rVV10 predicts that hexagonal LaHBrI in P63mc, #186 has an average electron effective mass of 1.53 m₀.
rSCAN predicts that trigonal Zr2Sn2PtS10 in P-3m1, #164 has an average electron effective mass of 0.68 m₀.
r²SCAN gives orthorhombic Al3As2N in Cmc21, #36 (remark: doubtful) an average electron effective mass of 0.34 m₀.
MGGAC gives rhombohedral LiThNSe in R-3m, #166 an average electron effective mass of 0.64 m₀.
HSE predicts that monoclinic KICl in Cm, #8 has an average electron effective mass of 1.10 m₀.
DFT-LDA gives cubic Ba2AsTaO6 in Fm-3m, #225 an average electron effective mass of 0.65 m₀.
BLYP gives Sr9P5N in Cm an average electron effective mass of 0.26 m₀.
HLE16 predicts that tetragonal Mg2ZnHgS4 in P-42m, #111 has an average electron effective mass of 0.32 m₀.
rev-vdW-DF2 predicts that monoclinic NaIn2GaI4 in P2/m, #10 has an average electron effective mass of 0.28 m₀.
mBEEF gives tetragonal K2CdO2 in I4/mmm, #139 an average electron effective mass of 0.77 m₀.
HSE gives trigonal BaZnSbH in P3m1, #156 an average electron effective mass of 0.17 m₀.
r²SCAN predicts that monoclinic Sr6Bi3I2Br in C2/m, #12 has an average electron effective mass of 0.22 m₀.
r²SCAN+D3(BJ)-ATM gives tetragonal CuAl3As2Se2 in P-4m2, #115 (remark: doubtful) an average electron effective mass of 0.44 m₀.
GGA-PBEsol predicts that orthorhombic Cd3HgS3Se in Amm2, #38 has an average electron effective mass of 0.05 m₀.
r²SCAN+rVV10 predicts that hexagonal Ba3Pb3Sr2Ta4O18 in P-6, #174 has an average electron effective mass of 1.08 m₀.
r²SCAN gives monoclinic Y2InSbTe6 in Cm, #8 an average electron effective mass of 0.36 m₀.
r²SCAN predicts that rhombohedral Pb4HgS3Se2 in R3m, #160 (remark: doubtful) has an average electron effective mass of 0.23 m₀.
GGA-PBEsol predicts that orthorhombic BaYAgS2Te in Cmcm, #63 has an average electron effective mass of 0.72 m₀.
DFT-LDA predicts that tetragonal Al2CS in P-4m2, #115 has an average electron effective mass of 0.26 m₀.
r²SCAN gives trigonal Ba3Hf2ZrO9 in P-3m1, #164 an average electron effective mass of 0.50 m₀.
GGA-PBEsol predicts that orthorhombic AgBiSF2 in Cmcm, #63 has an average electron effective mass of 0.48 m₀.
r²SCAN+D3(BJ)-ATM predicts that tetragonal Ba3CaSe4 in P4/mmm, #123 has an average electron effective mass of 0.43 m₀.
TASK gives Ca3PBr3 in Pm-3m an average electron effective mass of 0.47 m₀.
GGA-PBEsol predicts that tetragonal InScN2 in I-42d, #122 has an average electron effective mass of 0.45 m₀.
r²SCAN gives trigonal Ca2SnTe3 in P-3m1, #164 (remark: doubtful) an average electron effective mass of 0.26 m₀.
HSE predicts that rhombohedral Sn2Pb2SeTe3 in R3m, #160 has an average electron effective mass of 0.13 m₀.
GGA-PBEsol predicts that tetragonal Hg2SiS4 in I-4, #82 has an average electron effective mass of 0.20 m₀.
SCAN gives monoclinic Na2SrI4 in C2/m, #12 an average electron effective mass of 0.63 m₀.
GGA-PBEsol predicts that tetragonal Li2CaOS in P4/mmm, #123 has an average electron effective mass of 0.44 m₀.
HSE06+D3(BJ) gives trigonal TiSn3SSe7 in P3m1, #156 an average electron effective mass of 0.59 m₀.
r²SCAN predicts that tetragonal In6AlSb7 in I-4m2, #119 (remark: doubtful: the gap is so narrow that the bands may be inverted) has an average electron effective mass of 0.02 m₀.
DFT-LDA gives monoclinic BaSiSe3 in C2/m, #12 an average electron effective mass of 0.73 m₀.